Calculated properties

a free-standing (110) film of 8 cation layers cut from polar orthorhombic (Pca21) HfO2 (polar axis c, with 4 H2O taken up on each face per 36 Å² cell) was studied in r²SCAN+rVV10 (remark: not checked against measurements), where its surface stress σs parallel to the 5.04 Å side of the cell (+ tensile, − compressive) equals -0.78 N/m, its surface stress f⊥ (perpendicular to the 5.04 Å cell edge, positive for tension) equals -0.49 N/m and its magnitude of the shear component of the surface stress along the 5.04 Å axis equals 0.00 N/m.